Simulation summary

tetragonal Ba2CdWO6 in I4/m | DFT-LDA (remark: doubtful) | hole mass (harmonic mean over directions) 0.722 m_e
CaMgPd2Ge2 in P-3m1 | r2SCAN meta-GGA | resistivity from phonons at 300 K (in the basal plane) 18.34 μΩ cm | resistivity from phonons at 300 K (along c) 101.9 μΩ cm | electron-phonon coupling constant λ 0.799 | electrons' mean free path at 300 K 5.669 nm
tetragonal Cu3BiS4 in I-42m, fixed Cu3SbS4 cell | HSE06 hybrid DFT | theoretical band gap 0.0 eV
rhombohedral BaCaS2 in R-3m | DFT-LDA | volume 26 Å³/atom
rhombohedral KNaBa2Br6 in R3, (0001) in-plane biaxial strain of +0.75% | HISS | theoretical band gap 6.1 eV
trigonal Cd4STe3 in P3m1 | PET-OMat-S (machine-learned potential) | formation energy -0.5 eV/atom
tetragonal W2B in I4/mcm, (110) plane strained biaxially by +1.5%, remaining dimensions unchanged | DFT (PBEsol) | density of states within about 0.2 eV of the Fermi level 0.582 states/eV per atom | energy relative to the unstrained cell 13.27 meV/atom | mean in-plane stress, positive in tension 11.27 GPa
cubic IrRhZnGa in F-43m | DFT (PBEsol) | elastic constant C44 116.8 GPa | Drude plasma energy (mean over directions) 6.352 eV | resistivity times mean free path, ρλ (mean over directions) 11.36 10⁻¹⁶ Ω m² | Poisson's ratio (Hill average) 0.309 | longitudinal speed of sound in a polycrystal 5.210 km/s | transverse speed of sound in a polycrystal 2.740 km/s
cubic ZrV3C4 in Pm-3m, fixed ZrTa3C4 cell | HISS+SOC | theoretical band gap 0.0 eV
hexagonal TiWS2Te2 in P-6m2, +1% [11-20] uniaxial strain | DFT-LDA | magnetic moment 0.0 μB/atom
trigonal MgCdZn2S4 in P3m1 | PET-OMat-S+D3(BJ) (machine-learned potential) | shear modulus (Hill average) 22.93 GPa | Young's modulus (Hill average) 61.63 GPa | elastic constant C11 95.21 GPa | elastic constant C12 51.60 GPa | elastic constant C13 45.21 GPa | elastic constant C33 119.0 GPa
rhombohedral CaAl2S4 in R-3m, sheared by +1.5% between the [1-100] and [0001] axes | r2SCAN+D3(BJ) (remark: without LO-TO splitting) | highest zone-center phonon 599 cm-1
tetragonal Li2InGaSe4 in I-4, +3% axial strain along [001] at fixed cross-section | DD-r2SCANH | theoretical smallest direct gap 3.350 eV
YZrCu2 in Amm2 | HSE06 hybrid DFT | formation energy -0.1 eV/atom
orthorhombic Al2NP in Pmc2_1, (010) in-plane biaxial strain of -3% | r2SCAN meta-GGA | volume 14 Å³/atom
In2TaAsO8 in Cmmm | r2SCAN+D3(BJ) (remark: without LO-TO splitting) | highest zone-center phonon 839 cm-1